{"compound": "orthorhombic RuB₂", "method": "r2SCAN", "first-shell Ru bond distance (max.) [Å]": 2.273}
{"compound": "SrHfRu2Ge2", "space_group": "Pmn21", "system": "-1% uniaxial strain along [010]", "method": "PBE", "first-shell Ru bond distance (max.) [Å]": 3.189, "average lateral strain [%]": 0.175}
{"compound": "Ta₃W₂Ru₅", "space_group": "P2/m", "system": "(001) plane strained biaxially by -2%", "method": "PBE", "first-shell Ru bond distance (max.) [Å]": 3.224, "strain component in the direction normal to (001) [%]": 2.277}
{"compound": "RuCo₂PtAl₄", "space_group": "Cmmm", "system": "(001) plane strained biaxially by -1.5%", "method": "PBEsol", "first-shell Ru bond distance (max.) [Å]": 2.539, "strain component in the direction normal to (001) [%]": 1.641}